DFT results

Calculations on MgCd₃S₂TeSe (Cm, no. 8) with MACE-MPA-0+D3(BJ) (machine-learned potential) yield a formation energy of -0.72 eV/atom. Calculations on KRbCdSnCl₆ (R3, no. 146) with r²SCAN yield a formation energy of -1.66 eV/atom. With PET-OMAD-S (machine-learned potential), we obtain for ordered Sc₀.₅In₀.₅N (R3̄m, no. 166) (+0.8% equibiaxial strain in (0001)) a volume of 12.0 Å³/atom. With DFT-LDA, we obtain for titanium monosilicide (P4/mmm, no. 123) (in the unit cell of TiAl) a mean Fermi velocity of 4.504 10⁵ m/s.